Calculated properties

[SCAN+rVV10] KCaSbBr2Cl4 (C2) (remark: doubtful): hole effective mass mh* harmonically averaged over directions = 3.107 m₀
[WC] PtN2 (Pa-3), +0.8% biaxial strain in the (001) plane (remark: doubtful): hole effective mass mh* harmonically averaged over directions = 0.257 m₀